DFT results

crystal, symmetry, method, remark, formation energy from the elements [eV/atom]
Cu2HfS2Se, C2/m, r²SCAN, -, -0.98
IrNi5Zn4, P4/mmm, PBEsol, -, -0.20
ordered Sr1.75Ca0.25Ni, P1, PET-OMat-S (machine-learned potential), -, -0.05
ordered Hf0.25Zr0.5Ti0.25N, P-6m2, PBEsol, -, -1.82
antiperovskite Sr3SnO, Pm-3m, LDA, -, -1.88
Ta3W3Al2, R32, PET-OMAD-S (machine-learned potential), -, -0.10
La6In2Sb, P-62m, HSE06, doubtful: it includes the strain energy of another functional's geometry, -0.64
ordered Zn0.5Cd0.5Se, Pmn21, revTPSS, doubtful: it includes the strain energy of another functional's geometry, -0.54
Nb6WCN6, P3m1, LDA, -, -1.37
Zr7TaC4N4, Pm, BEEF-vdW, -, -1.14
Li2PtBr6, P-31m, mBEEF, doubtful: it includes the strain energy of another functional's geometry, -1.07
LaIr2SnSb, P4/nmm, r²SCAN+SOC, -, -0.72